r²SCAN gives orthorhombic perovskite strontium hafnate [Pnma] a magnetization M of 0.0 μ_B/atom. r2SCAN+rVV10 predicts that Pnma LaInO3(100) on I-42d CuGaSe2(110) has a work of separation of 1.10 J/m^2, a d$_{min}$ (film–substrate) of 1.89 Å and an interface dipole of -1.06 eV. r2SCAN+rVV10 predicts that hexagonal Co(0001) deposited on hexagonal WC(11$\bar{2}$0) has a work of separation of 4.51 J/m^2, a d$_{min}$ (film–substrate) of 1.90 Å and a contact potential of 0.242 eV. r²SCAN predicts that CCr$_{2}$Ni$_{2}$Se$_{2}$Si$_{6}$Th$_{4}$ [I4/mmm] has a density ρ of 8.02 g/cc, an energy relative to the most stable decomposition products of 35 meV atom⁻¹, a cohesive energy per atom of 5.65 eV/atom and a density of states at the Fermi energy of 0.20 per eV per atom. r2SCAN+rVV10 predicts that orthorhombic CaTiO$_{3}$(010) deposited on olivine-type Ca$_{2}$GeO$_{4}$(010) has a work of separation of 1.52 J/m^2, a d$_{min}$ (film–substrate) of 1.90 Å and an interface dipole of 1.01 eV. r2SCAN+rVV10 predicts that cubic NaBr(110) deposited on orthorhombic LaYO$_{3}$(100) has a work of separation of 0.918 J/m^2, a d$_{min}$ (film–substrate) of 2.19 Å and an interface dipole of -0.363 eV. r2SCAN+rVV10 predicts that Pnma SrSnO3(010) on Amm2 BaTiO3(100) has a work of separation of 3.00 J/m^2, a d$_{min}$ (film–substrate) of 1.93 Å and an interface dipole of -2.66 eV. r2SCAN+rVV10 with HSE06 band edges predicts that 1L ZrSe$_{3}$ contacted by TaN(100) (remark: the sheet didn't stay whole; this method failed a lab check: a barrier's change between two contacts, against spectra) has an n-SBH of 0.261 eV and a p-SBH of 0.963 eV. r2SCAN+rVV10 with HSE06 band edges gives the Fe(110)/Ca-terminated CaSnO$_{3}$(010) (orthorhombic perovskite type) interface an n-SBH of 0.359 eV. r2SCAN+rVV10 predicts that hexagonal Hf(10$\bar{1}$0) deposited on cubic C(100) has a d$_{min}$ (film–substrate) of 2.30 Å and an interface dipole of -0.823 eV. r2SCAN+rVV10 predicts that TiSi$_{2}$(010) [Cmcm] deposited on cubic SrO(100) has a d$_{min}$ (film–substrate) of 2.11 Å and an interface dipole of 3.12 eV. r²SCAN predicts that the (10$\bar{1}$2) surface plane of AlC$_{4}$Ti$_{2}$W$_{2}$Zr [P6$_{3}$/mmc] has a WF of 3.9 eV. r²SCAN predicts that the C$_{49}$-TiSi$_{2}$/CdSe(000$\bar{1}$) metal-semiconductor junction has an interfacial energy of 0.0812 J/m^2. r2SCAN+rVV10 predicts that cubic Si(110) deposited on rhombohedral CaCN$_{2}$(01$\bar{1}$2), fit 2 has a work of separation of 1.11 J/m^2, a d$_{min}$ (film–substrate) of 2.00 Å and an interface dipole of 3.35 eV. r²SCAN gives BNiTa [P$\bar{6}$2m] a calculated band gap of 0.0 eV. r2SCAN+rVV10 with HSE06 band edges gives hexagonal SrCuAs(10$\bar{1}$0) covered by zinc-blende AlSb(110) a VBO (AlSb − SrCuAs) of -1.07 eV and a CBO (AlSb − SrCuAs) of -0.0377 eV. r2SCAN+rVV10 predicts that Pt(001) on ThO2(111) (fluorite structure) (remark: this method failed a lab check: a work of adhesion's change between two substrates) has a work of separation of 1.49 J/m^2, an adhesion work (no more than twice the surface energy of the metal) of 1.49 J/m^2 and a contact angle θ of 114 degrees. r²SCAN predicts that Ti4Tc2O [Fd-3m] has a bulk elastic modulus of 201 GPa. evGW0 gives AlO$_{6}$ScY$_{2}$ [P4$_{2}$] a calculated band gap of 7.6 eV. r²SCAN predicts that C$_{2}$GaTa$_{2}$Zr [P6$_{3}$/mmc] has a density ρ of 10.94 g/cc, an energy relative to the most stable decomposition products of 12 meV atom⁻¹, a cohesive energy per atom of 7.36 eV/atom and a density of states at the Fermi energy of 0.25 per eV per atom. GGA-PBEsol gives the (101) surface plane of PZr$_{3}$ [Pnma] a WF of 3.6 eV. r²SCAN gives La$_{3}$O$_{12}$Ti$_{4}$ [R$\bar{3}$c] an average volume per atom of 12 Å3/atom. r²SCAN predicts that B$_{6}$V$_{5}$ [Pmma] has a calculated band gap of 0.0 eV. r²SCAN predicts that AlBa on amorphous HfSiO4 (remark: a learned potential made the glass) has a workfunction of the detached gate metal of 2.26 eV and an ideal work of separation with unrelaxed surfaces of 1.94 J/m^2. HSE06 with r2SCAN's spin-orbit shift gives PtSeS/MoSeTe bilayer a calculated bandgap of MoSeTe of 1.59 eV and a calculated bandgap of PtSeS of 2.11 eV. r2SCAN+rVV10 gives tetragonal SnO$_{2}$(100) deposited on tetragonal Pb$_{2}$ZrTiO$_{6}$(100) [perovskite (110)] a d$_{min}$ (film–substrate) of 1.95 Å. r2SCAN+rVV10 predicts that orthorhombic YSi(111) deposited on cubic LaSb(100) has a work of separation of 1.33 J/m^2, a d$_{min}$ (film–substrate) of 2.98 Å and a contact potential of -0.223 eV. r2SCAN+rVV10 predicts that body-centered tetragonal In(101) deposited on cubic NaCl(100) (remark: this method failed a lab check: work of separation) has a work of separation of 0.249 J/m^2. r2SCAN+rVV10 predicts that I4/mcm TiSb2(110) on Pmc21 AlGaN2(100) [wurtzite (11-20)] has a d$_{min}$ (film–substrate) of 2.00 Å and an interface dipole of 0.832 eV. r²SCAN gives BeP$_{2}$Zn$_{2}$ [P4$_{2}$/nmc] a lattice mismatch strain on Si(001) (best symmetry-preserving match) of 1.2 %, a MCIA on the silicon (001) substrate for mismatch up to 2% of 15 Å², a misfit strain for the best simple symmetry-preserving match to Si(001) of 1.2 % and a misfit strain for the best simple lattice match to Si(001) of 1.2 %. r2SCAN+rVV10 with HSE06 band edges gives Fm-3m MgO(100) on I4/mmm Sr4P2O(001) a VBO (MgO − Sr$_{4}$P$_{2}$O) of -2.76 eV and a CBO (MgO − Sr$_{4}$P$_{2}$O) of 2.02 eV. r2SCAN+rVV10 gives cubic LaS(100) deposited on cubic ZrN(100) a work of separation of 0.992 J/m^2, a d$_{min}$ (film–substrate) of 2.71 Å and a contact potential of -0.0927 eV.